According to r2SCAN + harmonic transition-state theory, a dangling bond of Ge3≡Ge• type near the Ge(001)/SiO2 interface (0.7 Å into the Ge from interface 1, total charge 0, reaction: Ge• + NH3 → Ge-NH2 + H) (remark: one path at one site in one model; the released atom ends up bonded, not free; the bonds that change differ from those named; the end differs between HSE06 and r2SCAN; only H's modes are counted, with one too many at the saddle; no tunnelling; not checked against measurements) has a kinetic isotope effect on the reverse rate, hydrogen over deuterium (at 125 °C) of 2.0 and a kinetic isotope effect on the reverse rate, hydrogen over deuterium (at 400 °C) of 1.4.